Computed values

## orthorhombic Ti$_{13}$O$_{22}$ (Cmce, No. 64)
r²SCAN results
magnetic moment per atom: 0.00 Bohr magnetons per atom

## NaCdGe (P21/c)
r²SCAN results
volumetric mass density: 4.92 g/cm³
energy above the convex hull of competing phases: 14 meV atom⁻¹
cohesive energy E$_c$: 2.15 eV/atom
Fermi-level density of states: 0.07 per eV per atom